Calculated properties

Formula  System  Functional  Remark  Result
amorphous InGaZnO4  Ga atom (bonded to 5 O; 3.96 Å from the defect) at an O vacancy holding one H (charge +1; as H on metal; the missing O was bonded to 2 In, 1 Ga and 1 Zn; nearest metals Ga at 1.7 Å, In at 2.4 Å, Zn at 2.6 Å, In at 2.8 Å and Zn at 3.2 Å)  DFT-r2SCAN  such values missed their lab check; a learned potential made the glass  quadrupole coupling C_Q of ⁷¹Ga -6.7 MHz; field-gradient asymmetry η 0.64
amorphous SiO2 with 4.1 OH/nm²  B2H6 adsorbed, slab cell with a surface area of 1.45 nm²  transition-state theory on ωB97M-V//r²SCAN+rVV10  not checked against measurements; one patch of a glass that a learned potential made; the slab has a lower form  Arrhenius activation energy of molecular desorption (250 °C) 0.30 eV; log10 of the rate constant of molecular desorption in s⁻¹ (150 °C) 10.9; log10 of the rate constant of molecular desorption in s⁻¹ (250 °C) 11.6; log10 of the rate constant of molecular desorption in s⁻¹ (350 °C) 12.1; log10 of the rate constant of molecular desorption in s⁻¹ (450 °C) 12.4
amorphous HfO2 with 6.7 OH/nm²  reaction O-H* + SiH3Me → O-SiH2Me* + H2 (SiH3Me = methylsilane), slab cell with a surface area of 1.19 nm²  r²SCAN+rVV10  one patch of a glass that a learned potential made; other bonds change too  length of the new Si-O bond in the product 1.68 Å